First-principles data

Q: What does MACE-MPA-0 (machine-learned potential) give for Sr2CuSi2O7 (P-421m)?
A: The elastic constant C44 is 30.95 GPa, the Poisson's ratio (Hill average) is 0.315, the longitudinal speed of sound in a polycrystal is 5.856 km/s, the transverse speed of sound in a polycrystal is 3.045 km/s and the elastic Debye temperature is 417.1 K.

Task: estimate the HSE06 hybrid DFT result for Ba2Sr2Se3Te (I4/mmm).
Answer: elastic constant C44 17.46 GPa, energy of mixing from Ba4Se3Te and Sr4Se3Te in the I4/mmm structure 34.79 meV/atom, Poisson's ratio (Hill average) 0.245, longitudinal speed of sound in a polycrystal 3.815 km/s, transverse speed of sound in a polycrystal 2.218 km/s and elastic Debye temperature 222.5 K